Simulation summary

With CCSD(T)//ωB97X-D3(BJ), we obtain for the gas-phase dissociative electron attachment e⁻ + PO(OMe) → P(OMe) + O⁻ (remark: not checked against measurements) a thermodynamic threshold energy at 0 K of 5.72 eV.
Calculations on the gas-phase dissociative ionization e⁻ + GeH2(tBu) → GeH(tBu)⁺ + H + 2 e⁻ with CCSD(T)//ωB97X-D3(BJ) (remark: not checked against measurements) yield a thermodynamic threshold energy at 0 K of 10.32 eV.
With CCSD(T)//ωB97X-D3(BJ), we obtain for e + P(SiH3) → SiH3+ + P- + e (ion-pair production, gas phase) (remark: not checked against measurements) a thermodynamic threshold energy at 0 K of 9.95 eV.
With r2SCAN-D4//ωB97X-D3(BJ), we obtain for the gas-phase ion-pair formation e⁻ + Ru(CO)2(PMe3) → Ru(CO)(PMe3)⁻ + CO⁺ + e⁻ (remark: not checked against measurements) a thermodynamic threshold energy at 0 K of 15.27 eV.
Calculations on the EI fragmentation AsCl + e⁻ → Cl⁺ + As + 2e⁻ in the gas phase with CCSD(T)//ωB97X-D3(BJ) (remark: not checked against measurements) yield a thermodynamic threshold energy at 0 K of 15.88 eV.
With r2SCAN-D4//ωB97X-D3(BJ), we obtain for the gas-phase dissociative electron attachment e⁻ + AlH2(tBu) → AlH(tBu)⁻ + H (remark: not checked against measurements) a thermodynamic threshold energy at 0 K of 2.41 eV.
Calculations on the gas-phase electron-impact dissociative ionization e + TaF4Cl → TaF3Cl⁺ + F + 2e with ωB97M-V//ωB97X-D3(BJ) (remark: not checked against measurements) yield a thermodynamic threshold energy at 0 K of 13.38 eV.
With PBE0-D3(BJ)//ωB97X-D3(BJ), we obtain for the gas-phase dissociative ionization e⁻ + Mo(iPrCp)H2 → MoH2⁺ (rearranged) + iPrCp + 2 e⁻ (remark: not checked against measurements) a thermodynamic threshold energy at 0 K of 10.48 eV.